Simulation summary

compound & space group & case & measured & method & remark & result \\
\hline
Cd$_{3}$ZnS$_{3}$Se & R3m & (10$\bar{1}$0) plane strained biaxially by +0.8% & - & PBEsol & - & theoretical direct band gap 0.946 eV \\
KLiHI & P4mm & (100) plane strained biaxially by +1.5% & - & LDA & - & theoretical VBM–CBM gap 3.49 eV \\
tantalum molybdenum selenide (TaMoSe$_{4}$) & P$\bar{6}$m2 & - & - & PBE+D3(BJ) & without LO-TO splitting & ω$_{max}$(Γ) 335 cm-1 \\
Ni-In-Bi compound Ni$_{2}$InBi & Pmn2$_{1}$ & uniaxial [010] strain of +1.2% & - & PBEsol & - & density of electronic states g(E) within roughly 0.2 eV on either side of the Fermi level 0.606 states/eV per atom; strain-induced change in total energy 0.383 meV atom⁻¹; applied uniaxial stress (σ > 0 for tension) 0.700 GPa \\
calcite-type VBO$_{3}$ & R$\bar{3}$c & spin-polarized, FM & - & AM05 & - & density of electronic states g(E) within roughly 0.2 eV on either side of the Fermi level 0.469 states/eV per atom; degree of spin polarisation around E$_{F}$ 100 %; highest spin magnetic moment among all atomic sites 1.931 μB \\
CsLiClI & R3m & - & - & HSE06@PBE & - & theoretical VBM–CBM gap 4.54 eV \\
InGaAsSb & Pmm2 & - & - & PBE & doubtful: it includes the strain energy of another functional's geometry & ΔE$_{f}$ -0.18 eV atom⁻¹ \\
vanadium oxide (V$_{2}$O$_{5}$) & I4/mmm & - & V2O5 (Pmmn): formation enthalpy = -370.6 kcal/mol (298.15 K) & PBEsol & - & ΔE$_{f}$ -2.15 eV atom⁻¹ \\
indium copper oxide (InCuO) & Cmme & - & - & LDA & - & density of electronic states g(E) within roughly 0.4 eV on either side of the Fermi level 0.162 states/eV per atom \\
WO2 & R3m & - & - & SCAN & - & theoretical direct band gap 1.650 eV \\
Ge2Si & I4/mmm & - & - & GFN1-xTB (tight binding) & doubtful: it relaxed to a cell whose proportions differ from the given one's by over 8% & bulk modulus K 43 GPa \\
VSeTe & - & atomically thin sheet, in the MoSeTe lattice & - & PBE & - & ionization potential 5.14 eV \\